{"formula": "bare Cu(111) versus amorphous SiO2 with 4.1 OH per nm²", "case": "initial uptake of HfCl4 after the inhibitor 1,2,4-triazole (100 Pa; a full layer wherever it stays), precursor at 10 Pa", "xc": "transition-state theory on r2SCAN+rVV10 (no better than guessing on published processes)", "remark": "this method missed its lab check on sticking probabilities; first steps on ideal surfaces, not a film's selectivity; one patch of a glass that a learned potential made; the limits are for a further step that takes 1 s or no time; the slab has a lower form; this approach missed its lab check on selectivity; uptake on Cu(111) is rough", "lower limit of log10 of the uptake rate on Cu(111) over that on SiO2 (350 °C)": -1.3, "upper limit of log10 of the uptake rate on Cu(111) over that on SiO2 (350 °C)": 0.0}